Computed values

crystal  symmetry  functional  calculated energy band gap [eV]
GaInZn3S5  R3m, no. 160  HSE06  1.33